Calculated properties

LiLa$_2$MnO$_6$ (space group Fm$\bar{3}$m) was studied in r²SCAN+U (remark: the magnetic order is undecided), where its net magnetic moment equals 0.2 μB/atom.
Within GGA-PBE, PrMgAl (space group P$\bar{6}$2m) (remark: 4f moments left out) is found to have a net magnetic moment of 0.0 μB/atom.
Mn2PtBe2 (space group Cmmm) was studied in r²SCAN+rVV10, where its net magnetic moment equals 0.0 μB/atom.
Within r²SCAN+U, Li$_2$CoSiO$_4$ (space group P2$_1$) is found to have a net magnetic moment of 0.0 μB/atom.